Computed values

* stillwellite-type barium borophosphate, electrons as charge carriers: HSE06 + SOC maximum PF/τ at room temperature 2.9 ×10¹⁰ W/(m K² s), maximum PF/τ at 600 K 7.9 ×10¹⁰ W/(m K² s), maximum PF/τ at 900 K 13 ×10¹⁰ W/(m K² s)
* AlInO4Zn in Cmcm, orthorhombic, hole carriers: r2SCAN + SOC maximum PF/τ at room temperature 10 ×10¹⁰ W/(m K² s), maximum PF/τ at 600 K 29 ×10¹⁰ W/(m K² s), maximum PF/τ at 900 K 45 ×10¹⁰ W/(m K² s)